According to ωB97M-V//ωB97X-D3(BJ), the gas-phase dissociative ionization e⁻ + MoCp(allyl) → MoCp⁺ + allyl + 2 e⁻ (remark: not checked against measurements; a ground state's spin is unsure) has a thermochemical threshold energy at 0 K of 9.50 eV.

At the r2SCAN+rVV10 level, wurtzite-structure GaN with 45.8% of its cation sites occupied by Sc (cell and ions relaxed to zero stress, one Ga26Sc22N48 SQS cell, single ferroelectric domain) (remark: not checked against measurements) shows an elastic constant C11 of 271 GPa, an elastic constant C12 of 145 GPa, an elastic constant C13 of 129 GPa, an elastic constant C33 of 180 GPa and an elastic constant C44 of 78 GPa.

At the PBE0-D3(BJ) on r2SCAN+rVV10 geometries level, the reaction P-O + H2 → P-H + H-O of one molecule with one P-O bond in B/P co-doped amorphous silica (3 B and 2 P per 14 Si, Si28B6P4O75 supercell) (on average for 3 bonds taken as representative) (remark: the same calculation in r2SCAN+rVV10 missed its lab check on reaction energies; the glass is a bond-switching model) shows a reaction energy (from the free gas and the empty glass, negative if favourable) of 0.34 eV.

According to ωB97M-V/C-PCM//B3LYP-D4, H2O2-induced Si–Ge bond oxidation with F⁻ participation in aqueous medium for a cluster mimicking SiGe (Si(GeH3)(OH)2-GeH3) (3 extra waters included explicitly, relative to the preassociated etchant at 1 M, multistep oxidation path) (remark: this method missed its lab check; the change with temperature is unreliable; ωB97M-V's barriers for Ge and SiGe are far above those from measured etch rates) has a log10 of the Eyring rate per bond in s⁻¹ (80 °C, 1 mol/L of preassociated etchant) of 5.2.

At the LAK on r2SCAN geometries level, a Ga atom (neighbours O at 1.79, 1.84 and 1.90 Å; nearest metal Ga at 2.66 Å; 2.11 Å from the defect) with the most spin in its sphere at an O vacancy (charge +1; the missing O was bonded to 3 Ga; nearest metals Ga at 1.9 Å, Ga at 2.1 Å, Ga at 2.4 Å, Ga at 2.4 Å and Ga at 3.2 Å) in gallium zinc oxide (amorphous, 5 Ga per 1 Zn) (remark: a learned potential made the glass; this form is never the stable one in HSE06) shows a net s spin on the atom (in its PAW sphere) of 0.058 electrons, a net p spin on the atom (in its PAW sphere) of 0.091 electrons and a net d spin on the atom (in its PAW sphere) of 0.017 electrons.

According to r2SCAN+rVV10, a 4-layer stack of H-MoTe2 in AbA BcB CaC AbA stacking (sites lettered from the bottom, anions in capitals) (remark: not checked against measurements) has a mean electrostatic potential at layer 2's atoms minus layer 1's (from the bottom) of -44.9 mV, an electron transfer upward from layer 1 to layer 2 of 1.45 ×10¹² cm⁻², a mean electrostatic potential at layer 3's atoms minus layer 2's (from the bottom) of -53.0 mV, an electron transfer upward from layer 2 to layer 3 of 1.57 ×10¹² cm⁻², a mean electrostatic potential at layer 4's atoms minus layer 3's (from the bottom) of -57.3 mV and an electron transfer upward from layer 3 to layer 4 of 1.64 ×10¹² cm⁻².

According to RPBE//rev-vdW-DF2, the elementary step N2H4* → NH2NH* + H* over Mo(110) in the presence of 1.7 adsorbed PhEt molecules per nm² (1.75 nm² cell, PhEt: ethylbenzene) (remark: not checked against measurements; the search may have missed a lower arrangement of the layer) has a reaction energy (each species adsorbed separately) of -1.31 eV.

According to RPBE//rev-vdW-DF2, the surface reaction HCOOH_ads → COOH_ads + H_ads on Ru(0001) with 11.8 × 10¹⁴ cm⁻² of preadsorbed O (slab area 1.02 × 10⁻¹⁴ cm² per cell) (remark: not checked against measurements) has a reaction energy (each species adsorbed separately) of 0.61 eV.

At the HSE level, polar orthorhombic HfO2 (S.G. 29, Pca21), 6.25% O site vacancies, uncompensated (fully relaxed (zero stress), Hf32O60 supercell, single ferroelectric domain, Voigt axes 1 ∥ long lattice vector and 3 ∥ P counted from fluorite) (remark: not checked against measurements) shows an elastic constant C11 of 373 GPa, an elastic constant C22 of 392 GPa, an elastic constant C33 of 355 GPa, an elastic constant C23 of 118 GPa, an elastic constant C13 of 101 GPa and an elastic constant C12 of 139 GPa.

At the ωB97M-V/SMD//B3LYP-D4 level, the first transition state in the aqueous cleavage of the Si-N bond of Si(NH2)3-NHSiH3 (a cluster model of silicon nitride) by HF2⁻ (3 further explicit waters, etchant at 1 mol/L, associative path; at this point: Si-F forms) shows a Si-N Wiberg bond order (bond to the leaving group) of 0.81, an intrinsic atomic orbital charge on the central Si of 1.75 e, an intrinsic atomic orbital charge on the leaving N of -1.18 e and a Si-F Wiberg bond order (forming bond) of 0.13.

At the ωB97M-V/SMD//B3LYP-D4 level, the second transition state in the aqueous cleavage of the B-O bond of B(OH)2-OSi(OH)3 (a cluster model of borosilicate glass) by acetic acid (3 further explicit waters, etchant at 1 mol/L, associative path; at this point: H transfer) shows a B-O Wiberg bond order (bond to the leaving group) of 0.60, an intrinsic atomic orbital charge on the central B of 0.88 e and an intrinsic atomic orbital charge on the leaving O of -0.81 e.

At the r2SCAN+rVV10 level, Sc single atom + V_S(top) in free-standing 1T-ZrS2 monolayer (remark: not checked against measurements; may not be converged) shows a barrier to pass through the sheet from its deepest site of 2.16 eV.

According to HSE06 on r2SCAN geometries, an In atom (bonded to 5 O at 2.08 to 2.26 Å) in amorphous In2O3 (quenched structure 2, no defects) (remark: such values missed their lab check, which had only other elements; a learned potential made the glass) has a quadrupole coupling C_Q of ¹¹⁵In of -131 MHz.

At the optB88-vdW//rev-vdW-DF2 level, CH4 adsorbed on the Si-terminated C54 TiSi2(111) surface (remark: the same calculation in rev-vdW-DF2 missed its lab check) shows an adsorption energy (negative if bound) of -0.17 eV.

At the r2SCAN-D4//ωB97X-D3(BJ) level, the dissociation of an isolated MoOF3 molecule into MoF3 and O⁻ upon capture of a free electron (remark: not checked against measurements) shows a thermochemical threshold energy at 0 K of 4.77 eV.

At the ωB97M-V//PBE0-D3(BJ) level, the gas-phase reaction TiCp(OMe)3 → TiCpH(OMe)2 + HCHO (remark: not checked against measurements) shows a reaction enthalpy at 298 K of 201.7 kJ/mol, a Gibbs energy of reaction at 298 K and 1 bar of 158 kJ/mol, a Gibbs energy of reaction at 500 K and 1 bar of 126 kJ/mol and a Gibbs energy of reaction at 700 K and 1 bar of 95 kJ/mol.

At the PBEsol (partly with r2SCAN force constants) + T-matrix and Boltzmann transport level, sulfur incorporated on the arsenic sublattice in InAs (+1 charge state, excluding phonon scattering by free carriers) (remark: the same calculation in r2SCAN missed its lab check on dopants that give free carriers; the defect's scattering is probably a little low; the host's gap nearly or wholly closes in this functional) shows a lattice thermal conductivity at 300 K (1e17 defects/cm³) of 20.8 W/(m K), a lattice thermal conductivity at 300 K (1e18 defects/cm³) of 20.8 W/(m K), a lattice thermal conductivity at 300 K (1e19 defects/cm³) of 20.3 W/(m K), a lattice thermal conductivity at 300 K (1e20 defects/cm³) of 17.5 W/(m K) and a lattice thermal conductivity at 300 K (1e21 defects/cm³) of 10.8 W/(m K).

According to r²SCAN, tetragonal HfO2 in P42/nmc with Sn at 6.25% of the cation sites and uncompensated O vacancies at 1.56% of the O sites (no applied stress, one SQS realization with cell contents Hf30Sn2O63) (remark: not checked against measurements; the tetragonal cell is distorted, and is tetragonal only on average) has a shortest edge of the pseudocubic cell of 5.072 Å, a middle edge of the pseudocubic cell of 5.076 Å and a longest edge of the pseudocubic cell of 5.215 Å.

At the r2SCAN+rVV10 level, Cu_6/θ-TaN(0001)-Ta (clean surface, Ta-terminated) (adsorption only, no surface reaction) (remark: this method missed its lab check; a larger cell may hold a lower, longer shape; the program warned about an electronic state; the slab's magnetism may be an artefact) shows an energy of the heaped or upright form less the flat-lying form of 1.47 eV.

According to B2GP-PLYP-D3(BJ)//ωB97X-D3(BJ), the gas-phase ion-pair formation e⁻ + AlCl(NMe2)2 → Al(NMe2)2⁺ + Cl⁻ + e⁻ (remark: not checked against measurements) has a thermochemical threshold energy at 0 K of 7.91 eV.

At the transition-state theory on optB88-vdW//r2SCAN+rVV10 level, pentakis(dimethylamido)tantalum adsorbed on a full inhibitor layer of butanethiol (bound by BuSH → C4H9* + S* + ½ H2; 2.7 per nm²), less one molecule per cell, on clean W(110) surface (1.48 nm² of surface per supercell) (remark: not checked against measurements; the inhibitors move aside, over an unknown barrier; with estimated vibrations) shows a Arrhenius activation energy of molecular desorption (250 °C) of 1.34 eV, a log10 of the rate constant of molecular desorption in s⁻¹ (150 °C) of 3.7, a log10 of the rate constant of molecular desorption in s⁻¹ (250 °C) of 6.8 and a log10 of the rate constant of molecular desorption in s⁻¹ (350 °C) of 8.8.

At the LAK on r2SCAN geometries level, a Ga atom (bonded to 5 O; to 6 O without the defect; 2.15 Å from the defect) at an O vacancy (charge +2; the missing O was bonded to 4 Ga; nearest metals Ga at 2.1 Å, Ga at 2.2 Å, Ga at 2.3 Å, Ga at 2.4 Å and Ga at 3.3 Å) in amorphous Ga2O3 (remark: such values missed their lab check; a learned potential made the glass) shows a quadrupole coupling C_Q of ⁷¹Ga of -17.3 MHz.

According to r2SCAN on r2SCAN+rVV10 geometries, the adsorbed product of the step SiMe3Cl → SiMe3* + Cl* on bare Si(100) in the p(2×2) buckled-dimer reconstruction (0.85 nm⁻² coverage) (remark: the product may have lower forms) has a shift of the vacuum level by the adsorbate (relative to the adsorbate-free surface) of -0.36 eV.

According to r²SCAN, a Ga atom (bonded to 4 O; 3.04 Å from the defect) at an O vacancy (charge +2; the missing O was bonded to 1 In and 3 Ga; nearest metals Ga at 2.2 Å, In at 2.3 Å, Ga at 2.5 Å, Ga at 2.6 Å and Ga at 3.0 Å) in amorphous In-Ga-Zn-O (In:Ga:Zn = 1:3:2) (remark: not checked against measurements; a learned potential made the glass; without the cell's charged background, about 0.2 eV higher per unit of positive charge; with the core hole its sign may differ) has an initial-state Ga 1s binding-energy shift (relative to its element's mean in the defect-free film) of 0.36 eV and an initial-state Ga 1s binding-energy shift (relative to the same atom without the defect) of 0.04 eV.

According to r2SCAN+rVV10, pseudomorphic Rh on Pt(111) (remark: this method missed its lab check on wetting; the slab's magnetism may be an artefact) has an energy per atom to add monolayer 1 from the unstrained bulk metal (negative if it wets) of 0.29 eV, an energy per atom to add monolayer 2 from the unstrained bulk metal of 0.00 eV, an energy per atom to add monolayer 3 from the unstrained bulk metal of 0.05 eV, a change in surface energy from the first monolayer, against the bulk metal of 0.69 J/m², a binding energy per atom of the first monolayer against free atoms (positive if bound) of 5.50 eV and an energy per atom to bury the first monolayer under the substrate's top layer of -0.40 eV.

At the ωB97X-D3(BJ) level, VOCl3 + CO → VCl3 + CO2 (O transfer, gas phase) shows a C-O distance (new bond in the second product) of 1.16 Å, a C-O Mayer bond order (new bond in the second product) of 2.11 and a Hirshfeld charge on the C in the second product of 0.35 e.

At the r²SCAN level, Al6Re in Cmcm (remark: not checked against measurements) shows a product ρλ of resistivity and mean free path (constant mean free path, along a) of 50.3 ×10⁻¹⁶ Ω m², a product ρλ of resistivity and mean free path (constant mean free path, along b) of 25.7 ×10⁻¹⁶ Ω m², a product ρλ of resistivity and mean free path (constant mean free path, along c) of 21.8 ×10⁻¹⁶ Ω m² and a product ρλ of resistivity and mean free path (constant mean free path, averaged over directions) of 28.7 ×10⁻¹⁶ Ω m².

At the RPBE//rev-vdW-DF2 level, CH3NCH adsorbed on Co/Si-terminated CoSi(100) (remark: the same calculation in rev-vdW-DF2 missed its lab check) shows a formation energy (against CH4(g), NH3(g) and H2(g)) of 2.70 eV.

At the rev-vdW-DF2 level, atomic H adsorbed on Al-terminated θ-CuAl2(001) shows a shortest bond from adsorbate H to surface Al of 1.61 Å.

At the HISS level, an iridium interstitial in GaAs (N↑ − N↓ equivalent to 2 μB at q = +1 and 1 μB at q = 0, higher-lying local minimum at q = +1) (remark: the spin is unsure) shows a mass-weighted displacement ΔQ between the charge states (+1/0) of 5.49 amu^½ Å and a largest displacement of an atom between the charge states (+1/0) of 0.33 Å.

At the ωB97X-D3(BJ) level, gaseous SnMe2(CF3) (name: dimethyl(trifluoromethyl)tin) shows a zero-point energy of 2.326 eV.

According to r²SCAN, an O atom (bonded to 1 In, 1 Ga and 2 Zn; 3.47 Å from the defect) at an O vacancy holding one H (charge +1; as H on metal; the missing O was bonded to 2 In, 1 Ga and 1 Zn; nearest metals In at 1.8 Å, Zn at 2.2 Å, Ga at 2.2 Å, In at 2.5 Å and Zn at 3.4 Å) in amorphous In-Ga-Zn-O (In:Ga:Zn = 1:3:6) (remark: such values missed their lab check; a learned potential made the glass; includes a lasting rearrangement of the glass) has a quadrupole coupling C_Q of ¹⁷O of -2.61 MHz and a field-gradient asymmetry η of 0.61.